Simulation summary

With HSE06, we obtain for the (100) surface plane of Ni5In (Cmmm, #65) (7.3 Å thick film) (remark: doubtful: it includes the strain energy of another functional's geometry) a surface energy of 1.32 J/m2.
With OFR2, we obtain for the (0001) surface plane of CaHfO3 (calcium hafnium oxide) (R-3, #148) (10.1 Å thick film) an ionization energy of 4.01 eV.
Calculations on Cu8In3Sn (Cm, #8) with r²SCAN yield a density of states within about 0.4 eV of the Fermi level of 0.206 states/eV per atom.
With HSE06, we obtain for a neutral Ca vacancy in Ca6HfS8 (Fm-3m) (30-atom cell) (remark: doubtful: the moment doesn't fit the electron count, so bands are partly filled on this k-mesh) a calculated widest gap near the Fermi level of 2.922 eV, a calculated gap between filled and empty levels of 0.000 eV, a net spin moment of the cell of 0.500 μB and a largest spin moment on one atom of 0.111 μB.
Calculations on Zr4MoGa3 (I4/mcm, #140) with MACE-MPA-0 (machine-learned potential) yield a bulk modulus of 110 GPa.
Calculations on ordered Hf0.75Ti0.25S1.25Se0.75 (Cm, #8) with LDA (remark: doubtful: the gap is so narrow that the bands may be inverted) yield a hole mass (harmonic mean over directions) of 0.338 m_e.
With AM05, we obtain for a neutral Pt-on-Te antisite in PtSnTe (Pca21) (24-atom cell) a density of states within about 0.4 eV of the Fermi level of 0.215 states/eV per atom.
Calculations on the (110) surface plane of V3Mo (Cmcm, #63) (14.6 Å thick film) with r²SCAN yield a work function of 4.05 eV.
With PBEsol, we obtain for Rb2MgCl2I2 (I4/mmm, #139) an elastic constant C13 of 7.13 GPa, an elastic constant C33 of 28.30 GPa, an elastic constant C44 of 3.55 GPa, a Poisson's ratio (Hill average) of 0.300, a longitudinal speed of sound in a polycrystal of 2.757 km/s and a transverse speed of sound in a polycrystal of 1.473 km/s.
With PBEsol, we obtain for K2AuIBr4 (C2/m, #12) a formation energy of -1.07 eV/atom.
Calculations on Sc2Co3Ge (P63/mmc, #194) with r²SCAN yield a formation energy of -0.41 eV/atom.
Calculations on VNi2Zn (P4/mmm) with PET-OMat-S (machine-learned potential) yield a volume of 12.0 Å³/atom.
Calculations on the (10-10) surface plane of Sc3PtGa5 (P-62m, #189) (17.2 Å thick film) with PBEsol yield a work function of 3.80 eV.
Calculations on lutetium on the europium site (Lu_{Eu}) (site 2 of 2) in Eu2SiS4 (europium(II) thiosilicate) (P21/m, #11) (Lu doping level: 12.5%) with PBEsol (remark: doubtful) yield a net spin moment of the cell of 48.98 μB and a largest spin moment on one atom of 6.828 μB.
With r²SCAN+rVV10, we obtain for the (100) surface of Ag2AlBO4 (I-4) (12.0 Å film) an electron affinity of 4.49 eV.
With r²SCAN+SOC, we obtain for the (110) surface plane of Tl2Pb2Se3 (C2/m, #12) (12.4 Å thick film) (remark: doubtful: it includes the strain energy of another functional's geometry) a surface energy of 0.25 J/m2.
Calculations on indium on the chromium site (In_{Cr}) in hexagonal chromium heminitride (sublattice concentration 1/18) with SCAN (remark: doubtful: it includes the strain energy of another functional's geometry) yield a substitution energy of 2.74 eV.
With MVS, we obtain for Cd substituting for Li in Li2O (Fm-3m) (6.25% Cd) a net spin moment of the cell of 0.969 μB and a largest spin moment on one atom of 0.165 μB.
With PBEsol, we obtain for Cr substituting for Si (site 1 of 2) in Pt2Si (P-62m) (16.7% Cr) a lattice constant a of 6.607 Å, a lattice constant c of 3.444 Å, a mean distance from the doped site to its 9 nearest neighbours of 2.535 Å and a change in volume per atom of 0.746 %.
Calculations on Co2Ni3 (R-3m, #166) with PET-OMat-S (machine-learned potential) yield an elastic constant C44 of 83.05 GPa, a Poisson's ratio (Hill average) of 0.282, a longitudinal speed of sound in a polycrystal of 5.977 km/s, a transverse speed of sound in a polycrystal of 3.291 km/s and an elastic Debye temperature of 494.3 K.
Calculations on MgAg2In (Fm-3m) with PET-OMat-S (machine-learned potential) yield a formation energy of -0.16 eV/atom.
With PET-MAD-S 1.6 (machine-learned potential), we obtain for a neutral B vacancy (site 2 of 2) in ScV3B8 (P6/mmm) (48-atom cell, from the pure elements) a formation energy of 1.18 eV.
With HSE06, we obtain for the (001) surface of Pd2Au3Sn2 (C2/m) (7.7 Å film) a calculated band gap of 0.00 eV.
With rVV10, we obtain for W2VSnS8 (Cm, #8) a lattice constant a of 24.88 Å, a lattice constant b of 3.306 Å and a lattice constant c of 5.969 Å.